Simulation summary

Crystal  Case  Method  Remark  Bader charge of the attacked Si [e]  Bader charge of the leaving N [e]
hydrogenated amorphous silicon carbon nitride (SiCN:H) with 39 at.% H (model composition Si36N22C28H54)  reaction Si-N + H2O → Si-OH + H-N of one molecule with one Si-N bond, at one 1.77 Å bond picked for a low transition state, with the attacked Si bonded to 2 N and 2 C, and the leaving N to 1 H and 2 Si at angles of 116° and 118° to the bond, before the molecule comes  r2SCAN+rVV10  the glass is a bond-switching model  2.87  -1.93